DFT results

Bi2Se3, two-dimensional (2D) nanosheet, bilayer, 180° twist, Se on top of Se; PBE+D3; ionization potential (IP) 5.79 eV
SnGe3Te2Se2 [Cm], (4,4) superlattice; PET-OMat-S (machine-learned potential); volume 27.4 A^3/atom
InSe, sheet, two layers, turned 180°, Se over a hollow; r²SCAN+D3(BJ); electron affinity 4.48 eV
PbI2, two-dimensional (2D) nanosheet, 2L, θ = 0°, I aligned over a deeper I atom; r²SCAN+D3(BJ); electron affinity 3.68 eV